Calculations on the complex formed by Al at the Hf position and an O vacancy defect in baddeleyite-type hafnium oxide (on the O site with 4 Hf neighbours at a mean 2.20 Å, net spin 1 μB at charge 0 and 0 μB at charge -1, in a metastable form at charge 0) with HISS + one-dimensional multiphonon theory with HSE06 coupling (remark: such values missed their lab check badly, and real capture can be far faster) yield a direct multiphonon capture cross-section at 300 K (electron capture at charge 0) of 6.4e-17 cm².
With RPBE//r2SCAN+rVV10, we obtain for the removal of one surface atom as AlBr3(g) on initially clean α-Al₂O₃(0001) surface with 5.1 O atoms per nm² each replaced by 2 Br (1.37 nm² cell) (remark: not checked against measurements; a rebuilt layer, which a real surface needn't reach; an upper bound) a removal energy (at the easiest site found, with any ligands taken from the surface) of -0.02 eV.
Calculations on an O vacancy close to the o-HfO₂(100)/a-SiO₂ heterointerface (5.8 Å into the orthorhombic HfO2 from interface 1, total charge 0, reaction: among the atoms of the O vacancy + H2, a step that breaks Hf-H and forms Hf-H and Hf-H) with r²SCAN (remark: one path at one site in one model; a more direct path may be much lower; the start was held apart, and is no minimum; a doubtful saddle; no saddle lies above both ends; not checked against measurements) yield a forward barrier of 0.00 eV.
Calculations on the ligand transfer F* + BBr3 → Br* + BFBr2, which hands Br to a top Zn atom (originally bonded to 5 F) on ZnF₂(110) (1.65 nm² cell) with r2SCAN+rVV10 (remark: not checked against measurements; the product has a lower form) yield a reaction energy (from the separated reactants to the separated products) of -0.62 eV and a desorption energy of the gaseous product of 0.66 eV.
With RPBE//rev-vdW-DF2, we obtain for the Ru(CO)₄* → Ru(CO)₃* + CO* step on Al-terminated RuAl(100) already holding 5.6 CH₃* per nm² (1.07 nm² cell) (remark: the layer rearranges into a higher form than its reference, and a lower one may exist; the reactant is unbound in this method, so this means little) an activation barrier from the adsorbed reactant of 0.09 eV.
Calculations on an O atom (bonded to 2 In and 2 Zn; 3.33 Å from the defect) at interstitial H (charge +1; as a hydroxyl; nearest metals In at 2.6 Å, In at 2.6 Å, In at 2.6 Å, In at 2.8 Å and Zn at 2.8 Å) in amorphous In-Zn oxide (In:Zn = 5:1) with HSE06 on r2SCAN geometries (remark: such values missed their lab check; a learned potential made the glass; includes a lasting rearrangement of the glass) yield a quadrupole coupling C_Q of ¹⁷O of 2.60 MHz.
Calculations on diffusion of the interstitial O along the coincidence interface of NiAl(110) with N-terminated wurtzite AlN(000-1) (matched at 8:11 surface cells, rotated by 12.4°, AlN strained by 3.7% and -2.7%) with r²SCAN (remark: this method missed its lab check; an idealized interface; some host atoms leave their sites in the lowest form) yield a migration barrier (along [001]) of 2.10 eV, a migration barrier (along [1-10]) of 1.35 eV, a migration barrier in the easiest direction minus the bulk's of 1.29 eV and a migration barrier in the easiest direction minus the bulk's, plus the segregation energy of -1.72 eV.
With DD-PBE0 on HSE06 geometries, we obtain for the complex formed by Ga at the Ge position and Ga at the Ge position in rutile germanium dioxide (P4₂/mnm, tetragonal) (charge 0, spin 1, about Cs symmetry, nucleus: O with 1 Ge at 1.93 Å and 2 Ga at 2.04 to 2.06 Å, with the most spin) an isotropic ¹⁷O hyperfine coupling a of -26.7 MHz, an axial ¹⁷O hyperfine coupling b (A∥ = a + 2b) of -65.0 MHz, a quadrupole coupling eQVzz/h of ¹⁷O of -12.7 MHz and a net spin on the atom (in its Voronoi cell) of 0.859 electrons.
With r²SCAN, we obtain for a Zn atom (bonded to 4 O; 2.40 Å from the defect) at interstitial H (charge +1; as a hydroxyl; nearest metals Zn at 2.3 Å, Zn at 2.4 Å, Zn at 2.6 Å, In at 2.8 Å and Zn at 3.0 Å) in amorphous 5:1:3 indium-gallium-zinc oxide (remark: such values missed their lab check; a learned potential made the glass) a quadrupole coupling C_Q of ⁶⁷Zn of 19.7 MHz and a field-gradient asymmetry η of 0.77.
Calculations on an O atom (neighbours Ga at 1.83 Å (which has 4 O), Zn at 1.95 Å (4 O), Zn at 1.95 Å (4 O)) in amorphous 1:3:2 indium-gallium-zinc oxide (defect-free, quenched sample 5, 1 eV broadening, energy scale calibrated to ZnO's measured peak) with r2SCAN with half a core hole (remark: such values missed their lab check; a learned potential made the glass) yield an onset of the O K-edge absorption (where the cross-section reaches 0.25 Mb) of 532.05 eV, a centroid of the O K-edge absorption (over 528 to 548 eV) of 539.04 eV, a peak energy of the O K-edge absorption (1st of 3 peaks) of 534.9 eV, a peak energy of the O K-edge absorption (2nd of 3 peaks) of 537.5 eV and a peak energy of the O K-edge absorption (3rd of 3 peaks) of 544.4 eV.
With r2SCAN+rVV10//rev-vdW-DF2, we obtain for N₂O(ads) on Ir(111) (1.9 CH3C5H4/nm² preadsorbed) (1.61 nm² cell) (remark: the same calculation in rev-vdW-DF2 missed its lab check on clean surfaces; the clean surface's cell may differ in width) a change in adsorption energy from the clean surface (positive if weaker) of -0.30 eV.
Calculations on B on Ge's site next to interstitial O in zinc-blende SiGe (F-43m) (an ordered alloy, charge -1, Cs symmetry, local vibrational mode: the 11th highest of 11, in a phonon gap) with r²SCAN yield a share of the mode's kinetic energy (on a Si 1.59 Å from the defect's O) of 0.26, a share of the mode's kinetic energy (on the defect's O) of 0.13, a share of the mode's kinetic energy (on the defect's B) of 0.10, a share of the mode's kinetic energy (on a nearby Ge, the highest in share of 3 such) of 0.06, a share of the mode's kinetic energy (on a nearby Ge, the 2nd highest in share of 3 such) of 0.06 and a share of the mode's kinetic energy (on a nearby Ge, the 3rd highest in share of 3 such) of 0.06.
With HSE06 on r2SCAN geometries, we obtain for a Ga atom (bonded to 4 O at 1.82 to 1.89 Å) (the lower in coupling of 2 such) in amorphous Ga-Zn oxide (Ga:Zn = 1:1) (defect-free, quenched sample 7) (remark: such values missed their lab check; a learned potential made the glass) a quadrupole coupling C_Q of ⁷¹Ga of -19.9 MHz.
Calculations on a single Au atom adsorbed on Ag(100) with r2SCAN+rVV10 (remark: this method missed its lab check on metal adatoms) yield an adsorption energy from the free atom (negative if bound) of -3.392 eV.
With HSE, we obtain for interstitial Si near the interface of SiO2 on Si(001) (model 3) (5.4 Å into the Si from interface 1, bonded to 4 Si at charge +2, bonded to 4 Si at charge -1) (remark: one site in one model; a metastable level; its depth differs with its charge; this method missed its lab check) a transition level above valence band of Si (+2/+1) of 0.59 eV, a transition level below conduction band of Si (+2/+1) of 0.54 eV, a transition level above valence band of amorphous SiO2 (+2/+1) of 4.00 eV and a transition level below conduction band of amorphous SiO2 (+2/+1) of 3.47 eV.
Calculations on a Ge3≡Ge• dangling bond near the GeO₂/Ge(001) interface (0.9 Å into the Ge from interface 1, total charge 0, reaction: Ge-H + NH3 → Ge-NH2 + H2) with HISS (remark: one path at one site in one model; an end point may not be fully relaxed; not checked against measurements) yield a reaction energy (final less initial state) of 0.20 eV.